Computed values

r2SCAN-D4//ωB97X-D3(BJ) gives the gas-phase ion-pair formation e⁻ + Ni(CO)2(SMe2) → Ni(CO)2⁻ + Me2S⁺ + e⁻ (remark: not checked against measurements; the double hybrid and the other functionals disagree) a 0 K thermochemical threshold energy of 8.96 eV.

binary-encounter-Bethe (BEB) theory on Hartree-Fock orbitals with an ωB97M-V threshold gives gaseous Zn(NH2)2 (name: diamidozinc) (remark: not checked against measurements) a ⟨σ_ion v⟩ for Maxwellian electrons at kT_e = 2 eV of 2.6e-16 m³/s, a ⟨σ_ion v⟩ for Maxwellian electrons at kT_e = 3 eV of 1.9e-15 m³/s, a ⟨σ_ion v⟩ for Maxwellian electrons at kT_e = 5 eV of 1.1e-14 m³/s and a ⟨σ_ion v⟩ for Maxwellian electrons at kT_e = 10 eV of 5.4e-14 m³/s.